Calculated properties

When N5Nb2Ti3 [#71] is calculated with PBEsol, the cell volume per atom is 9.8 Å³ per atom. We ran PET-OMat-S (machine-learned potential) on Si11Sn [#21] and found that its cell volume per atom is 16.5 Å³ per atom. When Mo4S5Se3 [Cm] (-1.2% biaxial strain in the (100) plane) is calculated with PET-MAD-S 1.6+D3(BJ) (machine-learned potential), the cell volume per atom is 18.4 Å³ per atom. When Ga2NiZn [#164] is calculated with PET-MAD-S 1.6 (machine-learned potential), the cell volume per atom is 16.3 Å³ per atom.